DFT results

Crystal, Symmetry, Method, Remark, Excess enthalpy over a mechanical mixture of P-6 Mg3Y3PtAgAl and P-6 Mg3Y3PdAgAl [meV atom⁻¹]
Mg6Y6PdPtAg2Al2, P-6, DFT-HSE06, doubtful: it includes the strain energy of another functional's geometry, -0.822